Calculated properties

Task: estimate the r²SCAN result for AgAs2AuCa2 (P-6m2, #187).
Answer: density of states within about 0.2 eV of the Fermi level 0.022 states/eV per atom

Task: estimate the SG4 result for H6IrLi2Na (P-3m1, #164).
Answer: mean electron mass 0.57 electron masses

Task: estimate the rev-vdW-DF2 result for B3InN2P2 (Pmm2, #25) (-3% (010) biaxial strain).
Answer: calculated band gap 0.00 eV

Task: estimate the r2SCAN+SOC result for SmSF (P4/nmm) (at 8 GPa).
Answer: net moment 1.66 μB per atom

Task: estimate the r²SCAN result for ordered Sc0.75Al0.25N (P2/m, #10).
Answer: energy of formation -1.93 eV per atom

Task: estimate the AM05 result for Au7Ge (Fm-3m, #225).
Answer: bulk modulus 155 GPa

Task: estimate the RPA@r2SCAN result for InAlNSb (P3m1).
Answer: energy of formation -0.07 eV per atom

Q: What does HSE06 give for ordered In0.25Al0.75As0.75P0.25 (Amm2, #38) ([100]–[001] shear strain: +1.5%)?
A: The calculated smallest direct gap is 1.825 eV, the median energy of the optical transitions is 5.213 eV, the energy relative to the unstrained cell is 0.870 meV/atom and the shear stress is 0.791 GPa.

Task: estimate the BLYP result for CuGaO6Si2 (R3, #146) (+1% (0001) biaxial strain).
Answer: energy relative to the unstrained cell 2.672 meV/atom and mean in-plane stress, positive in tension 4.277 GPa

Q: What does LDA give for BaCdNaSb (P-43m, #215) (remark: doubtful: it includes the strain energy of another functional's geometry)?
A: The energy relative to the F-43m order is 97.08 meV/atom.

Task: estimate the LDA result for MnRh2Sb (I4/mmm, #139).
Answer: calculated band gap 0.00 eV

Q: What does BEEF-vdW give for O5PV (P4/nmm, #129) (input structure in space group P4/n)?
A: The elastic Debye temperature is 455.0 K.